Simulation summary

## NiThGe [P6_3mc, hexagonal]
GGA-PBE results
net magnetic moment: 0.0 μB/atom

## InZrTe2 [R-3m]
r2SCAN+rVV10 results
calculated band gap: 0.0 eV